Simulation summary

1. surface reaction Si₂H₆(ads) → SiH₃SiH₂(ads) + H(ads) on Ni/Si-terminated NiSi(111) initially covered with PF₃ at 2.6 per nm², A = 1.16 nm²: harmonic transition-state theory on RPBE//rev-vdW-DF2 (remark: the layer rearranges into a higher form than its reference, and a lower one may exist) log10 of the reverse rate coefficient in s⁻¹ per surface site at 300 °C, for unit coverages of the reacting species -1.7
2. product complex of the gas-phase ligand exchange PtH(CH3)(cod) + AlH3 → PtH2(cod) + AlH2(CH3), singlet; cod: 1,5-cyclooctadiene: r2SCAN-D4//ωB97X-D3(BJ) (remark: not checked against measurements) enthalpy relative to the separated reactants at 298 K -172.6 kJ mol⁻¹
3. m-HfO₂(001)/a-SiO₂ heterostructure, Si atom (bonded to 4 O at 1.60 to 1.65 Å; 3.5 Å from the defect's centre; 4.3 Å into the amorphous SiO2 from the other interface) at interstitial H (charge +1; 6.7 Å into the amorphous SiO2 from the interface) in a stack: PBEsol ΔSCF on HSE06 geometries (remark: atoms' shifts narrowly missed their lab check; one small model of the interface; the frozen core made Si's shifts 12% too large in test molecules) Si 2p core-level shift relative to the same atom in the defect-free structure 0.78 eV, initial-state part of the defect-induced Si 2p BE shift (same atom, with vs. without the defect) 0.79 eV, screening part of the defect-induced Si 2p core-level shift (same atom, with vs. without the defect) -0.01 eV
4. ordered inverse spinel SnZn₂O₄ (P4₁22, tetragonal), As_O, Wyckoff site 8d, coordinated by 3 Zn and 1 Sn at an average distance of 2.04 Å: DFT-HSE06 (remark: a lower state may be missing; a charge may not be stable; the carriers may be the host's own; not checked against measurements) q_max (stable charge states) 7 e
5. amorphous SiO₂ capped with amorphous Al₂O₃, Al atom (bonded to 3 O at 1.74 to 1.82 Å and 2 Al at 2.54 to 2.84 Å; 1.5 Å from the defect's centre; 4.3 Å into the amorphous Al2O3 from the interface) at an O vacancy (charge 0; 3.7 Å into the amorphous Al2O3 from the interface) in a stack: HSE06 ΔSCF (remark: atoms' shifts narrowly missed their lab check; one small model of the interface; the frozen core made Al's shifts 12% off in test molecules) Al 2p core-level shift relative to the same atom in the defect-free structure -0.61 eV
6. amorphous In-Zn oxide (In:Zn = 5:1), O atom (bonded to 3 In; 3.09 Å from the defect) at interstitial H (charge -1; as a hydroxyl; nearest metals In at 2.5 Å, In at 2.5 Å, In at 2.6 Å, In at 2.9 Å and In at 2.9 Å): LAK on r2SCAN geometries (remark: such values missed their lab check; a learned potential made the glass; the structure isn't a minimum in HSE06; it may ionize in a larger cell; metals trap two of the electrons, and in HSE06 such forms are almost never as stable as charge +1; includes a lasting rearrangement of the glass) ¹⁷O quadrupolar coupling constant C_Q 5.01 MHz
7. a-GaZnO (Ga:Zn = 5:1), O atom (bonded to 3 Ga; 2.92 Å from the defect) at an O vacancy with one H 2.1 Å away (charge -1; as H on metal; the missing O was bonded to 3 Ga; the metals nearest to the vacant site are Ga at 1.5 Å, Ga at 1.7 Å, Ga at 2.5 Å, Ga at 3.5 Å and Zn at 3.5 Å): LAK on r2SCAN geometries (remark: such values missed their lab check; a learned potential made the glass; metals trap two of the electrons) ¹⁷O quadrupolar coupling constant C_Q 5.81 MHz
8. Si₃H₈* scission to SiH₃SiHSiH₃* + H* on Si-terminated PtSi (011) (axis convention b < a < c) precovered by 5.1 F nm⁻², A = 1.58 nm²: harmonic transition-state theory on RPBE//rev-vdW-DF2 log10 of the reverse rate coefficient in s⁻¹ per surface site at 300 °C, for unit coverages of the reacting species 11.5
9. CdTe, As_Te, lowest-energy configuration for each charge state: DFT-HSE06 (remark: not checked against measurements) elastic dipole P at charge -1, Fermi level at the valence band maximum, with P_ij = P δ_ij (positive for expansion of the host) -3.9 eV
10. pristine Ru(0001) slab, band of the antisymmetric W-C stretch of C bonded to O and W (one mode per cell) at the reacting site after the step W(CO)6 → W(CO)5* + CO*, simulation cell of 1.0 nm²: rev-vdW-DF2 (remark: not checked against measurements; the product may have lower forms) infrared band strength per cell for out-of-plane polarisation 0.0 km/mol
11. corundum-type Ga₂O₃, N_O, charge state +5, off-site N (interstitial–vacancy-like), free-carrier scattering neglected, defect concentration 1×10²⁰ cm⁻³, directionally averaged: PBEsol (partly with r2SCAN force constants) + T-matrix and Boltzmann transport (remark: the same calculation in r2SCAN missed its lab check on dopants that give free carriers; the defect's scattering is probably a little low) relative decrease in lattice thermal conductivity κ_L at 300 K 36 %, excess thermal resistivity at 300 K 37 m K/kW
12. gaseous MoCl5(OSiMe3), name: pentachloro(trimethylsiloxo)molybdenum: B2GP-PLYP-D3(BJ)//ωB97X-D3(BJ) (remark: not checked against measurements; the ion is at best metastable) adiabatic IP 9.24 eV